First-principles data

Compound  Space group  Theory  Magnetization M [μB/atom]
Mo2TiCrN4  P2/m  PBE  0.0